SiB₁₂C₂ (Cm) by r²SCAN -> density 2.53 g/cm³, energy above competing phases -8 meV/atom, cohesive energy 6.39 eV/atom
Al₂Mg₂GeTe₃ (P2₁) by HSE06 -> energy of formation -0.59 eV per atom